{"formula": "Ba2AuZn5", "sg": "Cmcm", "xc": "r2SCAN", "R(450 nm) [%]": 55, "R(550 nm) [%]": 66, "R(633 nm) [%]": 71, "R(650 nm) [%]": 71}
{"formula": "Zr₄RuN₂", "sg": "Cmcm", "xc": "r2SCAN", "R(450 nm) [%]": 45, "R(550 nm) [%]": 49, "R(633 nm) [%]": 54, "R(650 nm) [%]": 56}
{"formula": "Zr₂Co₂Ir₂ZnIn", "sg": "P-4m2", "xc": "r2SCAN", "R(450 nm) [%]": 46, "R(550 nm) [%]": 50, "R(633 nm) [%]": 47, "R(650 nm) [%]": 47}
{"formula": "Zr₈Ta", "sg": "I4/mmm", "xc": "r2SCAN", "R(450 nm) [%]": 52, "R(550 nm) [%]": 53, "R(633 nm) [%]": 59, "R(650 nm) [%]": 61}
{"formula": "Mn₅Rh₃", "sg": "Cmmm", "xc": "r2SCAN", "R(450 nm) [%]": 59, "R(550 nm) [%]": 59, "R(633 nm) [%]": 60, "R(650 nm) [%]": 60}
{"formula": "ScRhGe", "sg": "P-62m", "xc": "r2SCAN", "R(450 nm) [%]": 48, "R(550 nm) [%]": 44, "R(633 nm) [%]": 46, "R(650 nm) [%]": 46}
{"formula": "LaMo₂Ge₂C", "sg": "P4/mmm", "xc": "r2SCAN", "R(450 nm) [%]": 44, "R(550 nm) [%]": 49, "R(633 nm) [%]": 53, "R(650 nm) [%]": 53}
{"formula": "Zr₂Pt₂Ge", "sg": "P4/mbm", "xc": "r2SCAN", "R(450 nm) [%]": 55, "R(550 nm) [%]": 58, "R(633 nm) [%]": 58, "R(650 nm) [%]": 58}
{"formula": "La₂Ir₃AgSn₄", "sg": "P-4m2", "xc": "r2SCAN", "R(450 nm) [%]": 41, "R(550 nm) [%]": 44, "R(633 nm) [%]": 48, "R(650 nm) [%]": 49}
{"formula": "MgRh₂Zn₂", "sg": "C2/m", "xc": "r2SCAN", "R(450 nm) [%]": 54, "R(550 nm) [%]": 56, "R(633 nm) [%]": 58, "R(650 nm) [%]": 59}
{"formula": "Mg₄Pt₅Sn₆", "sg": "R3m", "xc": "r2SCAN", "R(450 nm) [%]": 34, "R(550 nm) [%]": 60, "R(633 nm) [%]": 72, "R(650 nm) [%]": 74}
{"formula": "ScIr₂Sn₂", "sg": "Pmmn", "xc": "r2SCAN", "R(450 nm) [%]": 43, "R(550 nm) [%]": 46, "R(633 nm) [%]": 48, "R(650 nm) [%]": 48}